Computed values

We ran r2SCAN+rVV10 on NaCuZr2S5 (space group C2/m) and found that its mean atomic volume is 20.7 Å³ per atom.
We ran DFT (r2SCAN) on Ra2ReTcO6 (space group Fm-3m) and found that its ΔHf is -2.25 eV per atom.
We ran r2SCAN+rVV10 on CsBa7Ge3Bi (space group Pm) and found that its shear modulus is 12 GPa and its modulus of elasticity is 30 GPa.
When Ba3La2Cu4O10 (space group I4mm) is calculated with DFT (PBEsol), the ΔHf is -2.06 eV per atom.
When Li3Lu3Te2O12 (space group P1) is calculated with hybrid DFT (HSE06), the mean atomic volume is 11.7 Å³ per atom.
When RbCoO2 (space group Cmcm) is calculated with DFT (r2SCAN), the net magnetic moment μ is 0.00 μB/atom.
When ordered CsAlTe0.5Se1.5 (space group C2/c) is calculated with HSEsol, the calculated energy band gap is 2.77 eV.
When CsBaCl3 (space group Imma) is calculated with r2SCAN+rVV10, the net magnetic moment μ is 0.00 μB/atom.
When MnZnGa (space group I4mm) is calculated with DFT (r2SCAN), the mean atomic volume is 14.6 Å³ per atom.
We ran r2SCAN+U on MnFeO3(OH) (space group Pmn21) and found that its net magnetic moment μ is 0.00 μB/atom.
When BaPbWO5 (space group C2/m) is calculated with DFT (r2SCAN), the shear modulus is 16.9 GPa and the modulus of elasticity is 45 GPa.
When ScCo4Zn (space group F-43m) is calculated with DFT (r2SCAN), the largest atom-resolved magnetic moment is 1.76 Bohr magnetons, the μ_0M_s is 0.89 T, the abs((N_↑ − N_↓)/(N_↑ + N_↓)) at EF is 55 % and the energy change from FM to the most stable non-FM ordering is 95.7 meV per magnetic atom.